Relaxed structures from a DFT study of a Ga vacancy near the interface of Si3N4 on the polar faces of Al0.25Ga0.75N

They can include metastable forms and reference structures, such as a clean host or a free molecule. Learned potentials proposed many of the starting structures, and made any amorphous part.

A periodic cell (Al20Ga54H21N146Si50, charge +4, net moment 1 μB), relaxed in r2SCAN:
291
Lattice="11.4786 0 0 -0.4415 11.4701 0 -0.3003 -0.2072 23.7841" pbc="T T T"
H 7.268 10.283 0.034
N 10.196 1.194 0.473
N 0.035 6.627 0.538
N 9.167 4.398 0.686
N 6.983 1.968 0.785
N 3.83 2.709 0.836
N 0.749 3.518 0.839
N 6.079 5.018 0.773
N 10.558 9.669 0.825
N 4.3 11.074 0.78
N 8.285 7.356 0.931
N 5.238 8.038 0.926
N 2.121 8.892 0.852
N 1.635 0.407 0.96
N 3.093 5.801 0.957
N 7.464 10.409 1.017
Ga 8.733 2.483 1.239
Al 0.403 1.674 1.346
Ga 10.123 7.844 1.317
Al 9.245 10.957 1.309
Ga 6.534 0.266 1.426
Ga 3.362 0.888 1.437
Ga 5.684 3.177 1.4
Ga 10.944 4.856 1.402
Ga 1.784 7.044 1.378
Al 0.832 10.178 1.415
Ga 2.578 4.088 1.459
Ga 7.822 5.556 1.453
Al 4.758 6.265 1.457
Ga 3.898 9.326 1.505
Ga 6.977 8.623 1.564
N 9.229 10.915 3.243
N 0.355 1.749 3.264
N 8.783 2.493 3.251
N 10.956 4.829 3.313
N 10.087 7.808 3.277
N 0.842 10.062 3.338
N 6.528 0.186 3.384
N 3.491 0.94 3.389
N 5.656 3.302 3.361
N 2.575 4.047 3.408
N 7.814 5.524 3.376
N 4.816 6.32 3.383
N 1.723 7.103 3.382
N 3.888 9.311 3.437
N 6.944 8.601 3.478
Ga 1.679 0.442 3.883
Ga 10.1 1.232 3.914
Ga 6.99 1.997 3.925
Ga 9.194 4.263 3.939
Al 3.034 5.82 3.921
Ga 10.528 9.594 3.896
Ga 3.897 2.741 3.984
Ga 0.804 3.51 3.951
Al 6.072 5.038 3.971
Ga -0.047 6.591 3.98
Ga 8.325 7.315 3.97
Al 5.206 8.067 4.023
Al 2.128 8.846 3.988
Ga 7.457 10.421 3.965
Ga 4.344 11.131 4.038
N 1.684 0.448 5.882
N 10.116 1.205 5.885
N 6.986 1.932 5.908
N 3.883 2.73 5.937
N 0.778 3.53 5.913
N 9.243 4.262 5.896
N 6.08 5.016 5.861
N 2.982 5.844 5.858
N -0.046 6.523 5.94
N 8.314 7.315 5.916
N 5.178 8.126 5.915
N 2.132 8.858 5.919
N 10.506 9.532 5.888
N 7.462 10.439 5.956
N 4.379 11.114 6.005
Ga 0.767 10.143 6.42
Ga 9.276 10.887 6.432
Al 6.566 0.19 6.537
Ga 3.453 0.942 6.546
Ga 0.395 1.741 6.533
Ga 8.758 2.464 6.486
Ga 5.661 3.23 6.524
Ga 2.567 4.045 6.508
Al 10.972 4.765 6.5
Ga 7.849 5.505 6.471
Ga 4.761 6.305 6.509
Al 1.694 7.086 6.477
Ga 6.976 8.62 6.483
Al 3.872 9.361 6.528
Ga 10.073 7.755 6.619
N 8.773 2.427 8.442
N 10.973 4.767 8.402
N 7.809 5.495 8.413
N 1.646 7.118 8.377
N 6.99 8.598 8.439
N 3.848 9.322 8.43
N 6.611 0.155 8.452
N 3.404 0.955 8.527
N 0.437 1.736 8.523
N 5.631 3.244 8.494
N 2.614 4.012 8.483
N 4.806 6.309 8.478
N 0.442 10.249 8.511
N 9.625 10.738 8.493
Ga -0.158 6.621 8.941
Ga 8.372 7.293 8.93
Ga 9.189 4.274 9.005
Al 6.085 5.009 9.04
Al 5.212 8.078 9.018
N 10.66 10.067 8.997
Ga 10.163 1.317 9.145
Ga 6.986 1.965 9.093
Al 3.894 2.743 9.092
Ga 0.853 3.56 9.131
Ga 2.995 5.822 9.083
Ga 7.49 10.332 9.127
Ga 4.324 11.111 9.07
Al 1.698 0.525 9.2
Ga 2.08 8.829 9.152
N 8.383 7.399 10.845
N 9.193 4.308 10.927
N 6.127 5.009 10.937
N -0.048 6.689 10.876
N 5.218 8.094 10.901
N 3.903 2.766 10.999
N 2.95 5.856 11.043
N 4.28 11.051 11.006
N 1.684 0.455 11.094
N 10.077 1.29 11.057
N 7.045 1.98 11.061
N 0.816 3.514 11.133
N 2.155 8.84 11.086
N 7.482 10.415 11.055
Ga 10.953 4.896 11.491
Ga 7.873 5.63 11.542
Ga 4.785 6.279 11.542
Ga 7.001 8.588 11.534
Ga 6.482 0.167 11.584
Al 8.783 2.587 11.578
Ga 5.679 3.234 11.612
Ga 10.099 7.929 11.569
Al 3.935 9.272 11.598
Ga 3.491 0.967 11.709
Al 0.36 1.723 11.673
Ga 2.611 4.057 11.748
Al 1.644 7.092 11.652
N 10.568 9.801 11.718
Ga 9.118 11.072 11.882
Ga 0.988 10.157 11.979
H 0.235 1.524 13.245
H 3.679 1.116 13.283
N 6.125 0.032 13.417
N 8.947 2.955 13.378
N 10.79 5.223 13.418
N 4.992 6.12 13.45
N 6.981 8.284 13.42
N 8.07 5.784 13.463
N 1.397 7.157 13.533
N 9.983 7.809 13.472
N 4.063 8.697 13.542
N 5.592 3.15 13.739
N 2.996 4.252 13.686
N 9.038 0.024 13.832
H -0.023 4.549 13.828
N 1.621 9.846 13.85
H 6.575 3.394 13.925
Si 9.146 4.581 13.911
H 4.26 9.632 13.937
Si 8.387 7.424 13.997
Si 5.49 7.638 14.034
Si -0.216 6.851 14.105
Si 4.623 4.666 14.236
H 0.448 2.687 14.289
Si 2.4 8.343 14.322
Si 5.655 1.361 14.446
H 9.343 10.999 14.385
Si 6.974 11.201 14.496
Si 8.849 1.75 14.579
N 0.538 3.437 14.989
Si 0.905 10.62 15.121
N 7.277 1.404 15.162
Si 2.133 3.963 15.156
N 1.532 0.829 15.365
N 10.676 10.671 15.53
N 9.194 4.348 15.582
N 4.667 0.521 15.747
N 3.326 2.812 15.733
N 5.695 7.671 15.744
N 8.464 7.866 15.705
N 10.106 1.866 15.774
N 6.59 10.194 15.785
N -0.387 6.81 15.855
Si 10.604 3.491 16.025
N 4.74 4.861 15.957
N 2.814 8.051 16.006
Si -0.097 0.831 16.139
Si 3.035 1.196 16.11
H 9.01 5.139 16.184
N 1.957 5.305 16.245
Si 7.039 8.607 16.293
Si 9.806 7.602 16.742
Si 4.382 7.954 16.744
N 1.284 10.037 16.75
Si 5.274 10.896 16.773
H 6.449 2.099 16.941
Si 4.576 3.388 16.862
Si 0.49 5.778 16.993
Si 3.453 5.434 17.057
Si -0.365 10.219 17.15
Si 2.516 9.188 17.445
N 4.244 9.607 17.362
N 11.075 4.238 17.462
N 5.706 2.387 17.585
H 6.815 6.073 17.712
N 2.604 1.381 17.761
N 10.296 8.933 17.793
N -0.13 0.335 17.865
N 6.842 0.146 18.027
N 3.491 4.027 18.041
N 9.415 6.469 17.963
N 4.067 6.73 17.957
N 7.093 8.793 18.004
H 1.942 0.688 18.093
N 0.611 6.765 18.424
H 8.749 2.151 18.507
Si 7.945 5.995 18.649
Si 7.367 10.393 18.732
Si 2.682 2.742 18.794
Si 10.073 3.892 18.91
Si 5.9 1.29 19.024
N 9.651 2.221 18.971
N 8.37 4.443 19.206
Si 10.601 6.494 19.228
N 2.115 8.864 19.178
Si 10.37 0.709 19.284
N 8.979 10.696 19.349
Si 10.104 9.345 19.472
Si 6.519 8.169 19.564
Si 4.299 6.295 19.683
Si 1.622 7.28 19.747
N 4.979 -0.07 19.812
N 1.321 3.036 19.827
N 3.857 2.298 19.938
N 10.95 4.977 19.937
N 5.444 4.919 20.008
N 2.574 5.886 20.133
N 7.572 6.931 20.094
N 4.925 7.929 20.129
N 6.415 2.479 20.237
N 9.894 7.778 20.183
N 6.655 9.782 20.178
N 2.142 0.328 20.341
Si 7.132 4.033 20.304
Si 1.73 10.075 20.426
Si 1.146 4.657 20.485
N -0.035 9.88 20.454
Si 3.777 0.747 20.644
Si 4.909 3.381 20.614
Si 4.787 9.749 20.666
Si 1.129 1.597 20.913
N 10.991 0.936 20.996
H -0.401 10.682 20.993
N 0.59 7.354 21.331
Si 8.687 7.38 21.401
H 0.174 8.285 21.383
N 3.131 9.87 21.529
Si 7.258 10.122 21.786
N 8.364 0.3 22.012
N 7.343 4.333 22.036
N 0.778 4.839 22.19
N 9.534 6.027 22.227
N 8.217 8.774 22.198
N 4.065 0.943 22.323
H 7.559 0.852 22.338
N 4.498 3.654 22.26
N 5.528 10.153 22.264
Si 9.805 1.26 22.383
N 1.667 2.299 22.394
N 10.109 3.041 22.376
H 5.466 6.145 22.399
Si -0.189 6.224 22.521
Si 8.946 4.391 22.704
Si 5.754 4.754 22.807
Si 4.045 10.83 22.818
Si 3.421 2.413 22.902
Si 0.371 3.352 22.902
H 1.91 8.681 23.616
H 10.207 9.449 23.585
H 7.9 7.301 23.707
H 4.972 7.893 23.689

A periodic cell (Al20Ga54H21N146Si50, charge +4, net moment 1 μB), relaxed in r2SCAN:
291
Lattice="11.4786 0 0 -0.4415 11.4701 0 -0.3003 -0.2072 23.7841" pbc="T T T"
H 7.209 10.318 0.007
N 10.204 1.21 0.46
N 0.044 6.637 0.53
N 9.174 4.415 0.682
N 6.99 1.989 0.787
N 3.836 2.727 0.834
N 0.74 3.543 0.838
N 6.088 5.035 0.764
N 2.143 8.897 0.77
N 10.56 9.688 0.764
N 4.305 11.091 0.77
N 3.102 5.808 0.942
N 8.293 7.372 0.901
N 5.241 8.045 0.888
N 1.651 0.459 1.02
N 7.455 10.424 0.983
Ga 8.736 2.515 1.228
Ga 1.792 7.049 1.345
Ga 10.128 7.85 1.281
Al 0.838 10.121 1.338
Al 9.233 10.975 1.26
Ga 6.547 0.286 1.418
Al 0.338 1.758 1.358
Ga 5.699 3.208 1.394
Ga 2.576 4.106 1.45
Ga 10.943 4.897 1.394
Ga 7.831 5.577 1.436
Al 4.765 6.274 1.436
Ga 3.458 0.93 1.456
Ga 6.979 8.633 1.518
Ga 3.91 9.332 1.467
N 0.897 10.11 3.225
N 9.223 10.944 3.188
N 0.368 1.744 3.257
N 8.797 2.516 3.254
N 10.967 4.848 3.316
N 10.104 7.842 3.252
N 6.529 0.209 3.37
N 3.494 0.957 3.377
N 5.666 3.321 3.356
N 2.577 4.055 3.398
N 7.827 5.549 3.367
N 4.822 6.327 3.36
N 1.732 7.123 3.351
N 6.942 8.612 3.434
N 3.9 9.327 3.391
Ga 10.576 9.663 3.8
Ga 1.699 0.449 3.933
Ga 10.093 1.235 3.911
Ga 6.999 2.015 3.921
Ga 9.201 4.289 3.939
Al 3.041 5.833 3.901
Ga 8.325 7.348 3.938
Ga 7.45 10.426 3.928
Ga 3.91 2.765 3.986
Ga 0.812 3.526 3.953
Al 6.085 5.059 3.964
Ga -0.029 6.617 3.956
Al 5.204 8.075 3.987
Al 2.148 8.866 3.963
Ga 4.352 11.134 4.03
N 10.622 9.67 5.717
N 2.985 5.837 5.836
N 1.708 0.47 5.875
N 10.106 1.203 5.907
N 6.997 1.95 5.904
N 3.902 2.747 5.929
N 0.77 3.543 5.915
N 9.252 4.292 5.904
N 6.107 5.042 5.857
N 8.33 7.372 5.906
N 5.161 8.118 5.867
N 2.164 8.851 5.856
N 7.437 10.435 5.912
N -0.045 6.578 5.96
N 4.379 11.124 5.985
Ga 10.131 7.947 6.344
Ga 9.278 10.848 6.354
Al 6.562 0.202 6.519
Ga 0.405 1.729 6.527
Ga 8.762 2.487 6.486
Ga 5.676 3.253 6.524
Ga 2.575 4.046 6.502
Al 10.977 4.801 6.494
Ga 7.873 5.558 6.465
Ga 4.761 6.311 6.495
Al 1.732 7.112 6.459
Ga 6.918 8.627 6.474
Al 3.873 9.362 6.519
Ga 3.463 0.959 6.572
Ga 0.86 10.15 6.582
N 9.47 8.682 8.158
N 9.133 9.878 8.182
N 6.581 0.185 8.434
N 8.763 2.491 8.448
N 10.99 4.77 8.409
N 7.831 5.57 8.416
N 1.757 7.099 8.365
N 6.759 8.573 8.429
N 3.877 9.316 8.411
N 3.432 1.005 8.536
N 0.431 1.686 8.516
N 5.653 3.266 8.493
N 2.62 3.991 8.479
N 4.809 6.277 8.468
N 0.886 10.209 8.469
Ga 9.181 4.347 9.036
Al 6.098 5.015 9.048
Ga 8.114 7.381 9.027
Al 5.099 8.057 9.04
Ga 6.976 1.97 9.103
Al 3.916 2.737 9.103
Ga 0.9 3.484 9.149
Ga 3.057 5.781 9.098
Ga 0.217 6.381 9.098
Ga 2.074 8.921 9.12
Ga 7.307 10.279 9.122
Ga 4.287 11.108 9.056
Al 1.713 0.373 9.172
Ga 10.182 1.524 9.216
N 9.189 4.306 10.948
N 6.131 5.003 10.946
N -0.032 6.65 10.925
N 8.342 7.392 10.897
N 5.189 8.069 10.927
N 3.908 2.765 11.01
N 7.444 10.4 11.048
N 4.27 11.038 11.002
N 1.691 0.443 11.112
N 10.066 1.282 11.072
N 7.038 1.973 11.068
N 0.814 3.485 11.141
N 2.948 5.827 11.054
N 2.164 8.813 11.098
Ga 6.457 0.16 11.594
Al 8.757 2.585 11.609
Ga 5.673 3.228 11.636
Ga 10.95 4.847 11.555
Ga 7.857 5.623 11.591
Ga 4.779 6.264 11.573
Ga 10.084 7.914 11.563
Ga 6.955 8.59 11.581
Al 3.917 9.263 11.619
Ga 3.486 0.957 11.71
Al 0.381 1.682 11.698
Al 1.68 7.094 11.696
N 10.558 9.784 11.688
Ga 2.616 4.036 11.784
Ga 9.094 11.04 11.871
Ga 0.994 10.134 11.966
H 3.725 1.124 13.287
H 0.195 1.514 13.263
N 6.116 0.01 13.424
N 8.936 2.956 13.398
N 6.969 8.28 13.448
N 10.786 5.211 13.453
N 8.07 5.782 13.496
N 4.992 6.106 13.469
N 9.984 7.794 13.46
N 1.402 7.145 13.559
N 4.061 8.688 13.567
N 2.987 4.226 13.705
N 9.031 0.01 13.825
N 5.587 3.14 13.75
H -0.032 4.54 13.887
N 1.615 9.833 13.858
H 6.566 3.382 13.955
Si 9.138 4.577 13.954
Si 8.382 7.428 14.017
H 4.262 9.622 13.964
Si -0.209 6.847 14.128
Si 5.479 7.625 14.061
Si 4.606 4.652 14.249
H 0.446 2.675 14.309
Si 2.399 8.341 14.348
Si 5.637 1.34 14.449
H 9.341 10.99 14.377
Si 6.968 11.185 14.504
Si 8.841 1.738 14.591
N 0.532 3.428 15.004
Si 0.905 10.61 15.13
N 7.267 1.389 15.162
Si 2.127 3.958 15.172
N 1.531 0.822 15.37
N 10.676 10.659 15.534
N 9.189 4.335 15.617
N 8.467 7.877 15.708
N 4.66 0.51 15.76
N 10.101 1.853 15.776
N 3.311 2.804 15.776
N 5.69 7.657 15.764
N 6.583 10.181 15.794
N -0.39 6.807 15.867
N 4.734 4.846 15.967
N 2.811 8.043 16.027
Si -0.103 0.816 16.143
Si 3.029 1.178 16.129
Si 10.603 3.476 16.051
H 9.016 5.121 16.231
N 1.951 5.298 16.263
Si 7.036 8.594 16.31
Si 9.8 7.6 16.76
Si 4.379 7.948 16.766
N 1.286 10.036 16.762
Si 5.274 10.883 16.791
H 6.451 2.085 16.946
Si 4.583 3.378 16.882
Si 0.486 5.779 17.024
Si 3.448 5.428 17.07
Si -0.367 10.206 17.162
N 4.24 9.601 17.379
N 11.082 4.225 17.479
Si 2.508 9.178 17.469
N 5.712 2.373 17.595
H 6.812 6.048 17.697
N 2.597 1.367 17.78
N 10.295 8.927 17.797
N -0.132 0.33 17.865
N 9.4 6.441 17.944
N 6.855 0.131 18.036
N 4.071 6.718 17.968
N 7.083 8.771 18.016
H 1.92 0.683 18.102
N 3.489 4.012 18.05
N 0.602 6.767 18.448
H 8.734 2.156 18.534
Si 7.929 5.999 18.655
Si 7.374 10.366 18.741
Si 2.671 2.733 18.811
Si 10.062 3.896 18.923
Si 5.925 1.277 19.034
N 9.648 2.216 18.977
N 8.36 4.436 19.204
Si 10.566 6.521 19.235
N 2.116 8.855 19.195
Si 10.357 0.692 19.275
N 8.98 10.68 19.358
Si 10.109 9.304 19.505
Si 6.506 8.131 19.584
Si 4.281 6.294 19.696
N 4.986 -0.062 19.819
N 1.311 3.031 19.848
Si 1.608 7.277 19.798
N 10.939 4.987 19.94
N 3.83 2.303 19.968
N 5.422 4.906 20.013
N 2.566 5.862 20.122
N 7.5 6.866 20.111
N 4.896 7.934 20.14
N 6.409 2.483 20.244
N 9.9 7.779 20.179
N 6.644 9.761 20.18
N 2.141 0.329 20.35
Si 7.118 4.052 20.3
Si 1.719 10.07 20.431
Si 1.133 4.666 20.474
N -0.025 9.893 20.456
Si 3.774 0.742 20.647
Si 4.902 3.374 20.618
Si 4.788 9.739 20.664
Si 1.119 1.589 20.911
N 10.982 0.939 20.995
H -0.388 10.706 20.97
Si 8.696 7.382 21.33
N 0.712 7.372 21.416
H 0.169 8.236 21.377
N 3.136 9.891 21.534
Si 7.269 10.102 21.775
N 8.363 0.297 22.01
N 7.341 4.335 22.039
N 0.789 4.826 22.188
N 9.55 6.035 22.219
N 8.219 8.759 22.187
H 7.551 0.847 22.317
N 4.062 0.95 22.331
Si 9.795 1.273 22.346
N 4.498 3.658 22.268
N 5.537 10.154 22.27
N 1.639 2.252 22.434
N 10.098 3.048 22.374
H 5.456 6.154 22.391
Si -0.158 6.241 22.49
Si 8.951 4.419 22.685
Si 5.759 4.766 22.793
Si 4.057 10.837 22.799
Si 3.429 2.422 22.896
Si 0.351 3.356 22.893
H 1.943 8.627 23.536
H 10.154 9.43 23.525
H 7.922 7.319 23.673
H 4.972 7.888 23.651

A periodic cell (Al20Ga54H21N146Si50, net moment 1 μB), relaxed in r2SCAN:
291
Lattice="11.4786 0 0 -0.4415 11.4701 0 -0.3003 -0.2072 23.7841" pbc="T T T"
H 7.248 10.327 0.01
N 10.196 1.201 0.466
N 0.041 6.629 0.534
N 9.173 4.406 0.675
N 6.988 1.98 0.774
N 3.831 2.714 0.833
N 0.749 3.521 0.833
N 6.089 5.024 0.766
N 2.125 8.896 0.824
N 10.56 9.679 0.803
N 4.303 11.08 0.773
N 1.635 0.416 0.93
N 3.102 5.8 0.931
N 8.3 7.366 0.907
N 5.238 8.039 0.895
N 7.462 10.423 0.992
Ga 8.738 2.497 1.238
Al 0.404 1.677 1.345
Ga 10.137 7.855 1.317
Al 9.245 10.966 1.297
Ga 6.533 0.28 1.422
Ga 3.357 0.892 1.432
Ga 5.687 3.186 1.397
Ga 10.95 4.868 1.394
Ga 7.834 5.568 1.44
Al 4.761 6.266 1.444
Ga 1.794 7.046 1.36
Al 0.838 10.186 1.395
Ga 2.578 4.096 1.454
Ga 6.981 8.631 1.523
Ga 3.9 9.329 1.485
N 8.786 2.511 3.245
N 9.223 10.934 3.214
N 0.357 1.751 3.257
N 10.962 4.837 3.303
N 10.099 7.835 3.274
N 0.86 10.072 3.305
N 6.522 0.205 3.365
N 3.489 0.95 3.377
N 5.66 3.315 3.354
N 2.574 4.051 3.4
N 7.822 5.538 3.359
N 4.822 6.324 3.364
N 1.738 7.106 3.353
N 6.94 8.609 3.429
N 3.896 9.317 3.408
Ga 1.681 0.442 3.908
Ga 10.096 1.238 3.929
Ga 6.997 2.008 3.933
Ga 9.2 4.281 3.949
Al 3.041 5.824 3.92
Ga 10.544 9.644 3.904
Ga 3.9 2.748 3.986
Ga 0.803 3.511 3.962
Al 6.085 5.051 3.969
Ga -0.03 6.601 3.972
Ga 8.323 7.338 3.955
Al 5.212 8.075 4.005
Al 2.136 8.849 3.979
Ga 7.45 10.428 3.953
Ga 4.34 11.139 4.032
N 2.999 5.835 5.845
N 1.688 0.456 5.875
N 10.099 1.222 5.877
N 6.989 1.949 5.905
N 3.893 2.741 5.929
N 0.774 3.535 5.917
N 9.252 4.293 5.899
N 6.103 5.034 5.854
N -0.021 6.546 5.914
N 8.317 7.352 5.882
N 5.184 8.124 5.886
N 2.163 8.84 5.875
N 10.532 9.64 5.856
N 7.415 10.445 5.899
N 4.364 11.123 5.985
Al 6.549 0.201 6.532
Ga 8.768 2.487 6.516
Ga 5.669 3.25 6.532
Ga 2.568 4.044 6.519
Al 10.984 4.799 6.516
Ga 7.872 5.553 6.491
Ga 4.773 6.313 6.513
Al 1.721 7.09 6.48
Ga 10.107 7.861 6.49
Ga 6.973 8.639 6.493
Al 3.884 9.358 6.521
Ga 0.819 10.131 6.52
Ga 9.213 10.899 6.521
Ga 3.444 0.954 6.564
Ga 0.381 1.727 6.555
N 6.527 0.205 8.441
N 11.002 4.777 8.416
N 7.814 5.537 8.428
N 1.734 7.088 8.375
N 10.053 7.719 8.367
N 6.933 8.62 8.442
N 3.921 9.319 8.416
N 1.029 10.232 8.434
N 9.097 11.008 8.418
N 3.418 1.001 8.532
N 0.418 1.698 8.534
N 8.766 2.497 8.462
N 5.631 3.275 8.493
N 2.613 4.002 8.484
N 4.826 6.307 8.475
Ga 9.204 4.314 9.02
Al 6.104 5.023 9.047
Ga -0.029 6.608 9.014
Ga 8.301 7.36 8.998
Al 5.219 8.082 9.027
Ga 10.105 1.21 9.127
Ga 6.986 1.988 9.088
Al 3.9 2.755 9.101
Ga 0.845 3.512 9.131
Ga 3.023 5.808 9.087
Ga 2.145 8.837 9.128
Ga 7.433 10.388 9.098
Ga 4.301 11.127 9.064
Al 1.705 0.463 9.189
N 9.2 4.323 10.95
N 6.133 5.007 10.944
N -0.008 6.659 10.94
N 8.346 7.397 10.91
N 5.214 8.089 10.916
N 3.904 2.771 11.004
N 2.966 5.849 11.039
N 4.264 11.052 11.011
N 1.683 0.452 11.114
N 10.07 1.293 11.072
N 7.042 1.985 11.065
N 0.82 3.499 11.136
N 2.175 8.821 11.099
N 7.441 10.419 11.064
Ga 10.973 4.877 11.518
Ga 10.101 7.902 11.549
Ga 6.464 0.173 11.592
Al 8.787 2.59 11.577
Ga 5.674 3.236 11.629
Ga 7.868 5.631 11.573
Ga 4.787 6.276 11.557
Ga 6.986 8.606 11.562
Al 3.934 9.269 11.607
Ga 3.484 0.977 11.71
Al 0.351 1.711 11.671
Al 1.675 7.083 11.681
N 10.559 9.789 11.728
Ga 2.605 4.064 11.784
Ga 9.094 11.073 11.857
Ga 0.999 10.144 11.971
H 0.229 1.525 13.248
H 3.735 1.14 13.293
N 6.092 0.028 13.428
N 8.938 2.959 13.388
N 10.803 5.214 13.449
N 6.981 8.293 13.45
N 8.086 5.789 13.493
N 5.014 6.117 13.456
N 9.995 7.808 13.467
N 1.403 7.174 13.554
N 4.071 8.696 13.562
N 5.571 3.156 13.724
N 2.952 4.288 13.659
N 9.007 0.028 13.841
H 6.544 3.402 13.942
H -0.008 4.545 13.869
Si 9.155 4.58 13.931
N 1.634 9.855 13.864
Si 8.392 7.433 14.002
Si 5.495 7.625 14.046
H 4.274 9.633 13.952
Si -0.2 6.851 14.115
Si 4.555 4.666 14.213
H 0.444 2.659 14.295
Si 2.406 8.35 14.335
Si 5.584 1.361 14.449
H 9.311 10.999 14.382
Si 6.942 11.213 14.505
Si 8.823 1.751 14.586
N 0.552 3.399 15.004
Si 2.173 3.908 15.121
Si 0.91 10.616 15.137
N 7.241 1.413 15.16
N 1.522 0.82 15.387
N 10.677 10.652 15.54
N 9.207 4.334 15.599
N 3.372 2.747 15.709
N 8.472 7.881 15.707
N 4.651 0.47 15.777
N 10.09 1.85 15.779
N 5.695 7.664 15.759
N 6.582 10.19 15.795
N 4.709 4.846 15.946
N -0.381 6.806 15.866
Si 10.619 3.469 16.029
N 2.814 8.047 16.021
Si -0.106 0.817 16.142
Si 3.021 1.189 16.151
H 9.043 5.125 16.209
N 1.95 5.263 16.247
Si 7.038 8.603 16.296
Si 9.807 7.598 16.75
Si 4.539 3.356 16.843
Si 4.379 7.934 16.759
N 1.289 10.033 16.773
Si 5.263 10.874 16.787
H 6.422 2.076 16.927
Si 0.5 5.762 17.006
Si 3.443 5.404 17.055
Si -0.365 10.208 17.164
N 4.248 9.581 17.396
N 11.074 4.22 17.47
Si 2.513 9.168 17.466
N 5.696 2.376 17.585
H 6.812 6.052 17.688
N 2.592 1.363 17.796
N 10.299 8.924 17.799
N -0.149 0.326 17.867
N 9.398 6.443 17.938
N 6.854 0.13 18.036
N 4.06 6.706 17.958
N 7.087 8.775 18.009
N 3.491 4.014 18.055
H 2.033 0.626 18.2
N 0.607 6.755 18.442
H 8.744 2.146 18.509
Si 7.928 5.998 18.646
Si 7.372 10.368 18.739
Si 2.668 2.743 18.797
Si 10.061 3.893 18.909
Si 5.917 1.286 19.013
N 9.641 2.213 18.983
N 8.354 4.435 19.194
Si 10.567 6.519 19.224
N 2.11 8.851 19.199
Si 10.358 0.692 19.283
N 8.977 10.678 19.365
Si 10.109 9.302 19.503
Si 6.501 8.131 19.574
Si 4.275 6.283 19.68
N 4.977 -0.055 19.811
N 1.292 3.033 19.822
Si 1.605 7.271 19.8
N 10.929 4.985 19.932
N 3.807 2.313 19.984
N 5.425 4.909 20.02
N 2.564 5.864 20.131
N 7.499 6.867 20.099
N 4.895 7.929 20.129
N 6.399 2.485 20.233
N 9.9 7.775 20.172
N 6.638 9.76 20.174
Si 7.109 4.054 20.294
N 2.141 0.323 20.365
Si 1.718 10.068 20.441
Si 1.123 4.658 20.47
N -0.028 9.893 20.457
Si 4.894 3.377 20.615
Si 3.773 0.75 20.651
Si 4.781 9.743 20.659
Si 1.126 1.601 20.909
N 10.986 0.939 20.999
H -0.387 10.709 20.97
Si 8.695 7.377 21.323
N 0.705 7.372 21.418
H 0.164 8.237 21.378
N 3.138 9.882 21.533
Si 7.261 10.1 21.772
N 8.365 0.289 22.01
N 7.347 4.327 22.033
N 0.773 4.832 22.182
N 9.545 6.032 22.214
N 8.208 8.752 22.172
H 7.561 0.833 22.348
N 4.072 0.947 22.33
N 4.506 3.653 22.27
N 5.531 10.155 22.261
Si 9.805 1.261 22.373
N 1.668 2.301 22.393
N 10.107 3.04 22.373
H 5.473 6.145 22.396
Si -0.164 6.244 22.501
Si 8.957 4.407 22.686
Si 5.764 4.754 22.798
Si 4.049 10.833 22.81
Si 3.422 2.417 22.898
Si 0.369 3.353 22.895
H 1.904 8.669 23.587
H 10.205 9.447 23.563
H 7.941 7.31 23.68
H 4.961 7.885 23.658
